Calculated properties

According to r2SCAN+rVV10, ordered Mg0.5Cd0.5Se (Cm, #8) (remark: without LO-TO splitting) has a maximum zone-center phonon frequency (no LO-TO splitting) of 298 cm-1.

At the DFT-r2SCAN level, Ca3Pd (Pnma, #62) (remark: without LO-TO splitting) shows a maximum zone-center phonon frequency (no LO-TO splitting) of 209 cm-1.

According to r2SCAN+rVV10, WMo2Te2Se2S2 (P3m1, #156) (remark: has imaginary modes; without LO-TO splitting) has a maximum zone-center phonon frequency (no LO-TO splitting) of 411 cm-1.

At the DFT-r2SCAN level, Cu3Si (Pmmn, #59) (remark: without LO-TO splitting) shows a maximum zone-center phonon frequency (no LO-TO splitting) of 318 cm-1.

According to r2SCAN+U, Ag2NiRhF8 (P2/m, #10) (remark: without LO-TO splitting) has a maximum zone-center phonon frequency (no LO-TO splitting) of 504 cm-1.

According to DFT-r2SCAN, La5Sn3C (P6_3/mcm, #193) (remark: has imaginary modes; without LO-TO splitting) has a maximum zone-center phonon frequency (no LO-TO splitting) of 438 cm-1.

At the DFT-r2SCAN level, Cs2SrPuO6 (Fm-3m, #225) (remark: without LO-TO splitting) shows a maximum zone-center phonon frequency (no LO-TO splitting) of 715 cm-1.

According to r2SCAN+U, YMnGeO5 (P-1, #2) (remark: without LO-TO splitting) has a maximum zone-center phonon frequency (no LO-TO splitting) of 808 cm-1.